Computed values

Calculations on trigonal Hg6SSe2Te3 (P3m1) (applied [0001]–[1-100] shear of +3.6%) with r2SCAN yield an energy relative to the unstrained cell of 1.532 meV/atom and a shear stress of 0.428 GPa.
Calculations on trigonal GaAlAsSb (P3m1) (applied [1-100]–[0001] shear of +5.4%) with PBEsol yield an energy relative to the unstrained cell of 6.086 meV/atom and a shear stress of 1.387 GPa.
Calculations on tetragonal Ni3Zn2Al (P4/mmm) (uniaxial [110] strain of +2.4%) with PET-OMAD-S (machine-learned potential) yield an energy relative to the unstrained cell of 1.164 meV/atom and a uniaxial stress, positive in tension of 1.026 GPa.
Calculations on cubic perovskite CsPbBr3 ((001) biaxial strain, ε = +1.5%) with PBE (remark: doubtful) yield an energy relative to the unstrained cell of 2.592 meV/atom.
With PBEsol, we obtain for GaAlNP (Cm) (+1.6% biaxial strain in the (001) plane, other dimensions held) an energy relative to the unstrained cell of 6.277 meV/atom and a mean in-plane stress, positive in tension of 4.138 GPa.
Calculations on trigonal CdZnS2 (P3m1) (uniaxial [11-20] strain of +2%) with Stillinger-Weber (force field) yield an energy relative to the unstrained cell of 3.003 meV/atom and a uniaxial stress, positive in tension of 2.165 GPa.
Calculations on PtAgCuAl (Pmmm) (-0.5% uniaxial strain along [010]) with EAM (force field) (remark: doubtful: it relaxed to a cell whose proportions differ from the given one's by over 8%) yield an energy relative to the unstrained cell of 0.109 meV/atom and a uniaxial stress, positive in tension of -0.472 GPa.
Calculations on LaPdGa6 (P4/mmm) (-3.6% biaxial strain in the (110) plane, other dimensions held) with PET-OMAD-S (machine-learned potential) yield an energy relative to the unstrained cell of 28.48 meV/atom and a mean in-plane stress, positive in tension of -7.476 GPa.
Calculations on a sheet of Bi2Se2Te (-0.75% biaxial strain in its plane) with PBE yield an energy relative to the unstrained cell of 1.043 meV/atom and a mean in-plane stress, positive in tension of -0.573 N/m.
Calculations on GeSi7 (P-4m2) (-3% biaxial strain in the (001) plane) with PET-MAD-S 1.6 (machine-learned potential) yield an energy relative to the unstrained cell of 17.96 meV/atom and a mean in-plane stress, positive in tension of -4.860 GPa.
With PW91, we obtain for a freestanding sheet of GeSe (in-plane εxx = εyy = +2%) an energy relative to the unstrained cell of 5.298 meV/atom and a mean in-plane stress, positive in tension of 0.918 N/m.
With MACE-MPA-0 (machine-learned potential), we obtain for orthorhombic Ti2CN (Cmmm) (applied [001]–[100] shear of +2.4%) an energy relative to the unstrained cell of 3.653 meV/atom and a shear stress of 4.949 GPa.